Compound & Space group & Method & Highest mode slope [cm-1/GPa] & Highest mode Gruneisen parameter & Least Gruneisen parameter of modes from 50 cm-1 & Bulk modulus [GPa] \\
\hline
MgSnVF$_6$ & No. 163 & r2SCAN+U & 5.9 & 0.81 & -9.6 & 71 \\
Pt$_2$MnAl & No. 139 & r2SCAN meta-GGA & 2.7 & 1.72 & 1.72 & 190 \\